Bi2Te3 in R-3m, sheet, 2 layers by PBE+D3(BJ) → ionisation energy 4.98 eV [expt.: Bi2Te3 (R-3m): ionisation energy 5.3 eV (photoemission threshold)]
AlGaN₂ (11-20) in P3m1, film thickness 9.4 Å by HSE06@PBE → ionisation energy 6.72 eV
GeO₂, (001) slab, with a thickness of about 9 Å by DFT-PBEsol → ionisation energy 8.10 eV
NaSbTe₂ (11-20) in P3m1, film thickness 13.0 Å by HSE06@PBE (remark: doubtful: the cells may differ in a second way, such as a distortion that only some of them made, so their differences needn't come from the stated change) → ionisation energy 5.35 eV
MoSeS in C2/m, two-dimensional structure, 1 monolayer by HSE06@PBE → ionisation energy 5.71 eV
GaAsP₂Se₆ in R3, two-dimensional structure, N = 2 layers by HSE06@PBE → ionisation energy 5.44 eV
MgCaC₂N₄ (010) in C2/m, film thickness 6.9 Å by DFT-PBEsol → ionisation energy 5.01 eV
WSeTe, P substituting for Se in a sheet, 1 in 12 by DFT-PBE (remark: doubtful) → ionisation energy 5.07 eV